Computed values

HfGe2SiO8 [Pmmm] / DFT-r2SCAN / heat of formation -2.40 eV per atom
Fe2PtCo [Pmmm] / RPBE (remark: doubtful: it relaxed to a cell whose proportions differ from the given one's by over 8%) / heat of formation -0.13 eV per atom
Ag5CuSn2 [Pmm2] / revPBE (remark: doubtful: it includes the strain energy of another functional's geometry) / heat of formation 0.02 eV per atom
InGaNAs [P3m1] / DFT (LDA) / heat of formation 0.09 eV per atom
NaBiHf2O6 [P4mm] / DFT-r2SCAN / heat of formation -2.91 eV per atom
zinc silicon nitride [P-6m2] / rev-vdW-DF2 / heat of formation 0.38 eV per atom
ScBN2 [P-6m2] / rVV10 / heat of formation 0.03 eV per atom
Nb2VNi9 [P63mc] / DFT-PBE / heat of formation -0.18 eV per atom
CaCdS2O8 [Amm2] / PBEsol+D3(BJ) / heat of formation -1.89 eV per atom
EuIn2SiGe [I4mm] / SevenNet-0 (machine-learned potential) / heat of formation -0.22 eV per atom
HfWC [Pnma] / DFT-PBE / heat of formation -0.40 eV per atom
Na2BiNbO6 [R3] / DFT-PBE (remark: doubtful: it includes the strain energy of another functional's geometry) / heat of formation -1.79 eV per atom
In6P5As [Pm] / PET-OMAD-S (machine-learned potential) / heat of formation -0.20 eV per atom
ordered Hf0.2Zr0.2Ti0.6N [Imm2] / revPBE (remark: doubtful: it includes the strain energy of another functional's geometry) / heat of formation -1.55 eV per atom
SbNbTe4 [Cmmm] / DFT-PBE / heat of formation -0.06 eV per atom
ordered HgS0.25Se0.5Te0.25 [P3m1] / SevenNet-0 (machine-learned potential) / heat of formation -0.17 eV per atom